Simulation summary

Crystal, Space group, Case, observed, Method, Remark, Result
LaSbS2F2, Pmn21, -, -, SCAN+rVV10, -, conduction-band effective mass 0.58 mₑ
Cu2MgSiTe4, "I-42m, tetragonal", -, -, SCAN+rVV10, -, harmonic average of the effective mass of holes over crystal directions 0.235 mₑ
HfPt2Se4Te2, "P-3m1, trigonal", at the lattice parameters of TiPt2Se4Te2, -, r2SCAN+rVV10, -, calculated bandgap 0.0 eV
Ga4In2N2Sb3As, "P1, triclinic", -, -, r2SCAN, -, ΔHf -0.2 eV atom⁻¹
CaMg2Sb2, P-3m1, +2% biaxial strain in the (0001) plane, -, HSE06@PBE, -, calculated bandgap 1.1 eV
MgHgCdS3, "Imm2, orthorhombic", -, -, PET-OMAD-S (machine-learned potential), -, cell volume per atom 24 A^3/atom
HfTiSnO6, "P312, trigonal", -, -, SevenNet-l3i5 (machine-learned potential), -, VRH shear modulus G 93.16 GPa; Young's modulus (Voigt–Reuss–Hill average) 240.4 GPa; maximum zone-centre vibrational frequency of the computational cell 695.4 cm^-1; Ti2SnO6–Hf2SnO6 mixing energy (P-31m endmembers as reference) 5.531 meV atom⁻¹; νH 0.290; longitudinal sound velocity vl (polycrystalline) 6.753 km s⁻¹
W2GeSi3, "C2, monoclinic", -, -, r2SCAN+rVV10, -, density of states within about 0.2 eV of the Fermi energy 0.302 states/eV per atom
MgTaNi2, "P4/mmm, tetragonal", -, -, mBEEF, -, ΔHf -0.2 eV atom⁻¹
BaSe, "P63/mmc, hexagonal", -, BaSe (Fm-3m): formation enthalpy -89 kcal/mol (298.15 K), WC, doubtful: it includes the strain energy of another functional's geometry, ΔHf -2.0 eV atom⁻¹
SrLaPt2Ga2, "P-3m1, trigonal", -, -, PBEsol, -, lowest zone-center optical phonon frequency (negative if imaginary) 57.22 cm^-1; ab-plane electron-phonon resistivity at 300 K 23.25 μΩ·cm; c-axis resistivity due to electron-phonon scattering at 300 K 51.24 μΩ·cm; electron-phonon coupling strength λ 0.486; electron mean free path at 300 K 5.620 nm
K3RbGe2As4, Cm, -, -, PBEsol, -, longitudinal sound velocity vl (polycrystalline) 3.115 km s⁻¹; transverse acoustic velocity vT in polycrystalline form 1.643 km s⁻¹; elastic-constant Debye temperature TD 174.2 K
Nd3SnN, Pm-3m, -, -, HISS, -, maximum spin magnetic moment on a single atom 3.010 Bohr magnetons
BaSrBi2S5, "Cm, monoclinic", applied [100]–[010] shear of +2.4%, -, AM05, -, calculated minimum vertical band gap 1.414 eV
Ir3InAl2, P4/mmm, -, -, r2SCAN+rVV10, -, cell volume per atom 14 A^3/atom
chalcopyrite CuGaTe2, -, -, -, MACE-MPA-0 (machine-learned potential), without LO-TO splitting, ω_max(Γ) 192 cm^-1
Cs2ZnF4, I4/mmm, on the lattice of Fr2ZnF4, -, HSE06, -, calculated bandgap 6.6 eV
HgAl2Se2, "R-3m, rhombohedral", -, -, LDA, doubtful: it relaxed to a cell whose proportions differ from the given one's by over 8%, harmonic average of the effective mass of holes over crystal directions 0.296 mₑ
LaO2, "Amm2, orthorhombic", -, -, r2SCAN, -, "lowest zone-center optical phonon frequency (negative if imaginary) 110.7 cm^-1; κl,avg (300 K) 8.307 W/(m·K); direction-averaged lattice contribution to the thermal conductivity at 300 K with every element isotopically pure 8.314 W/(m·K)"
Ti2SnS2Se4, "P3m1, trigonal", -, -, rVV10, -, density of states within about 0.2 eV of the Fermi energy 0.195 states/eV per atom; VRH shear modulus G 20.82 GPa; Young's modulus (Voigt–Reuss–Hill average) 52.69 GPa; elastic stiffness constant C11 111.8 GPa; elastic stiffness constant C12 29.01 GPa; elastic stiffness constant C13 15.47 GPa
ScNbO4, C2/c, -, -, PBEsol, -, static k value 31
Ta2V2GeSi, "P4mm, tetragonal", -, -, PBEsol, -, density of states within about 0.2 eV of the Fermi energy 0.539 states/eV per atom
Ga3AlAs4, "Cm, monoclinic", at the lattice parameters of Ga3AlP4, "Ga0.75Al0.25As (alloy, F-43m): band gap 1.81 eV (film, 300 K, direct, reflectivity)", TASK, -, calculated minimum vertical band gap 1.123 eV
ZrVAg, "P4/nmm, tetragonal", -, -, PET-OMAD-S (machine-learned potential), without LO-TO splitting, ω_max(Γ) 266 cm^-1